Calculated properties

BiSb3Nb4O16 (P1) | N12 (remark: doubtful: the cell isn't fully relaxed) | volume per atom: 13.7 Å^3/atom